Calculated properties

compound; symmetry; method; result
tetragonal Ag2CoI4; I-42m; r2SCAN+U+rVV10; "spin polarisation of a current along its best direction 0.0 %; largest altermagnetic splitting 0.00 eV; mean altermagnetic splitting 0.000 eV"
tetragonal AlV2O4; I4_1/amd; r2SCAN+U; "spin polarisation of a current along its best direction 89 %; largest altermagnetic splitting 0.98 eV; mean altermagnetic splitting 0.094 eV"
monoclinic CrSeO4; Pm; r²SCAN; "spin polarisation of a current along its best direction 0.0 %; largest altermagnetic splitting 0.00 eV; mean altermagnetic splitting 0.000 eV; lead of the best altermagnetic order over the best other -6.6 meV per magnetic atom"
RbFeBr3; I4/mcm; r²SCAN; "spin polarisation of a current along its best direction 0.0 %; largest altermagnetic splitting 0.00 eV; mean altermagnetic splitting 0.000 eV; lead of the best altermagnetic order over the best other 0.0 meV per magnetic atom"
Sr2CoInO5; Ima2; r²SCAN; "spin polarisation of a current along its best direction 0.0 %; largest altermagnetic splitting 0.00 eV; mean altermagnetic splitting 0.000 eV; lead of the best altermagnetic order over the best other -1.6 meV per magnetic atom"
Mo2O5; P21/m; r2SCAN+U; "spin polarisation of a current along its best direction 0.0 %; largest altermagnetic splitting 0.00 eV; mean altermagnetic splitting 0.000 eV"
monoclinic V5S8; C2/m; r²SCAN; "spin polarisation of a current along its best direction 0.0 %; largest altermagnetic splitting 0.00 eV; mean altermagnetic splitting 0.000 eV"
CsCoCl3; P63/mmc; r2SCAN+U+rVV10; "spin polarisation of a current along its best direction 0.0 %; largest altermagnetic splitting 0.00 eV; mean altermagnetic splitting 0.000 eV; lead of the best altermagnetic order over the best other -0.2 meV per magnetic atom"
tetragonal VCo2Ga5; P4_2/m; r²SCAN; "spin polarisation of a current along its best direction 41 %; largest altermagnetic splitting 0.61 eV; mean altermagnetic splitting 0.091 eV; lead of the best altermagnetic order over the best other 18.4 meV per magnetic atom"
monoclinic Ba2MnO3; C2/c; r²SCAN; "spin polarisation of a current along its best direction 0.0 %; largest altermagnetic splitting 0.00 eV; mean altermagnetic splitting 0.000 eV; lead of the best altermagnetic order over the best other -2.9 meV per magnetic atom"
monoclinic Li2Fe2OSe3; Pc; r²SCAN; "spin polarisation of a current along its best direction 0.0 %; largest altermagnetic splitting 0.00 eV; mean altermagnetic splitting 0.000 eV; lead of the best altermagnetic order over the best other -164.1 meV per magnetic atom"
monoclinic KNbF5; C2/c; r²SCAN; "spin polarisation of a current along its best direction 0.0 %; largest altermagnetic splitting 0.00 eV; mean altermagnetic splitting 0.000 eV; lead of the best altermagnetic order over the best other -10.0 meV per magnetic atom"
monoclinic MnVO4; Cc; r2SCAN+U; "spin polarisation of a current along its best direction 0.0 %; largest altermagnetic splitting 0.00 eV; mean altermagnetic splitting 0.000 eV; lead of the best altermagnetic order over the best other -48.9 meV per magnetic atom"
trigonal BaMnO2; P3_121; r²SCAN; "spin polarisation of a current along its best direction 0.0 %; largest altermagnetic splitting 0.00 eV; mean altermagnetic splitting 0.000 eV"
Cu2NiO4; C2/c; r2SCAN+U; "spin polarisation of a current along its best direction 0.0 %; largest altermagnetic splitting 0.00 eV; mean altermagnetic splitting 0.000 eV"
tetragonal NiMnTeO6; P-42_1m; r2SCAN+U; "spin polarisation of a current along its best direction 0.0 %; largest altermagnetic splitting 0.00 eV; mean altermagnetic splitting 0.000 eV; lead of the best altermagnetic order over the best other -5.3 meV per magnetic atom"
tetragonal RbCu2O2F; I4_1md; r²SCAN; "spin polarisation of a current along its best direction 0.0 %; largest altermagnetic splitting 0.00 eV; mean altermagnetic splitting 0.000 eV; lead of the best altermagnetic order over the best other -23.7 meV per magnetic atom"
orthorhombic Cs2CuBr4; Pnma; r2SCAN+rVV10; "spin polarisation of a current along its best direction 0.0 %; largest altermagnetic splitting 0.00 eV; mean altermagnetic splitting 0.000 eV; lead of the best altermagnetic order over the best other -0.7 meV per magnetic atom"
monoclinic Ca2FeMoO6; P2_1/c; r2SCAN+U; "spin polarisation of a current along its best direction 0.0 %; largest altermagnetic splitting 0.00 eV; mean altermagnetic splitting 0.000 eV; lead of the best altermagnetic order over the best other -7.3 meV per magnetic atom"
orthorhombic NaMnSeS; Pmmn; r²SCAN; "spin polarisation of a current along its best direction 0.0 %; largest altermagnetic splitting 0.00 eV; mean altermagnetic splitting 0.000 eV"
orthorhombic Rb2CuCl4; Cmce; r2SCAN+rVV10; "spin polarisation of a current along its best direction 0.0 %; largest altermagnetic splitting 0.00 eV; mean altermagnetic splitting 0.000 eV; lead of the best altermagnetic order over the best other -27.3 meV per magnetic atom"
tetragonal Li2MnFeO4; P-42_1m; r2SCAN+U; "spin polarisation of a current along its best direction 0.0 %; largest altermagnetic splitting 0.00 eV; mean altermagnetic splitting 0.000 eV; lead of the best altermagnetic order over the best other -13.2 meV per magnetic atom"
beta-Fe2(OH)3Cl; -; r²SCAN; "spin polarisation of a current along its best direction 0.0 %; largest altermagnetic splitting 0.00 eV; mean altermagnetic splitting 0.000 eV"
LaMn3Rh4O12; Im-3; r2SCAN+U; "spin polarisation of a current along its best direction 0.0 %; largest altermagnetic splitting 0.00 eV; mean altermagnetic splitting 0.000 eV"